Simulation summary

## neutral OV center in 3C-SiC under (−0.3, −0.3, 0)% strain
r2SCAN with broken-symmetry determinants results
triplet-to-singlet excitation energy: 0.20 eV

## NV⁻ center in diamond with one Ge atom at a side site under (+2, +2, +2)% strain
r2SCAN with broken-symmetry determinants results
triplet-to-singlet excitation energy: 0.17 eV